Calculated properties

BaCa2Zn2 in #65 was studied in r²SCAN, where its ΔE_f equals -0.18 eV atom⁻¹.
Within r²SCAN, SrRh2Zn in #166 is found to have a ΔE_f of -0.34 eV atom⁻¹.
Within r2SCAN+U, LaNiO3 in Pm-3m is found to have a ΔE_f of -2.46 eV atom⁻¹.
Within r2SCAN+rVV10, Sr4RhCuZn2 in #187 is found to have a ΔE_f of -0.23 eV atom⁻¹.
Within r²SCAN, Ca4PdPt2 in #166 is found to have a ΔE_f of -0.84 eV atom⁻¹.
Cs2KPBr6 in #14 was studied in r2SCAN+rVV10, where its ΔE_f equals -1.34 eV atom⁻¹.
Within r²SCAN, BaSr2CdO4 in Cmcm is found to have a ΔE_f of -2.45 eV atom⁻¹.
FeCo2 in #12 was studied in r²SCAN, where its ΔE_f equals -0.12 eV atom⁻¹.
Within r²SCAN, K2IrCl5·H2O in Pnma is found to have a ΔE_f of -1.39 eV atom⁻¹.
CeTm4N5 in #87 was studied in r²SCAN, where its ΔE_f equals -2.02 eV atom⁻¹.
Within r²SCAN, SrAl5 in P6/mmm is found to have a ΔE_f of -0.15 eV atom⁻¹.
Within r2SCAN+rVV10, Cs2IrCl2F4 in I4/mmm is found to have a ΔE_f of -2.17 eV atom⁻¹.
Within r2SCAN+rVV10, C16H22N2O5 in #1 is found to have a ΔE_f of -0.33 eV atom⁻¹.
Within r2SCAN+U+rVV10, BaAgCu2Cl6 in #2 is found to have a ΔE_f of -1.26 eV atom⁻¹.
CsPuHCl6 in #1 was studied in r2SCAN+U, where its ΔE_f equals -1.78 eV atom⁻¹.
Within r2SCAN+U+rVV10, CrUBr6 in #12 is found to have a ΔE_f of -1.34 eV atom⁻¹.